Computed values

CuPtMg4(100) (I422), 12.8 Å thin film by r²SCAN+D3(BJ)-ATM → work function φ 3.43 eV
VMg2O4 (Fd-3m), Fe_V center, 1 out of 4 by PBEsol → ΔE_sub 2.37 eV
GeSiC (P1) by vdW-DF3-opt2 → density of states N(E) averaged over approximately EF ± 0.4 eV 0.149 states/eV per atom
HgMgS2 (I-42d) by HSE12 → calculated largest gap near EF 2.591 eV, calculated HOMO-LUMO energy gap ΔEHL 2.591 eV
AuNa2Rb3Sb2 (R-3m) by PET-MAD-S 1.6 (machine-learned potential) → atomic volume 34.0 Å³ per atom
Zn3MgTe4, slab cut parallel to the (11-20) plane, thickness of about 11 Å, with substitution of the outermost Te by Se by optB88-vdW → EA 3.34 eV
PdV7Nb (Imm2) by WC → density of states N(E) averaged over approximately EF ± 0.4 eV 1.096 states/eV per atom
Al2Ga5InN4P4 (P1) by r²SCAN → formation energy -0.40 eV atom⁻¹